Calculations on Ti2Ni-type Mg2Pd (at the r2SCAN equilibrium geometry) with GGA-PBEsol yield a ρλ at constant λ of 16.0 ×10⁻¹⁶ Ω m².